{"formula": "tetragonal Ir3InAl2", "sg": "No. 123", "case": "(110) facet, 8.4 Å film", "xc": "r²SCAN", "D(E) averaged from about 0.2 eV below to about 0.2 eV above EF [states/eV per atom]": 0.543}
{"formula": "tetragonal Y2SiSe", "sg": "No. 141", "case": "(110) facet, 8.1 Å film", "xc": "HISS", "theoretical Eg [eV]": 0.00}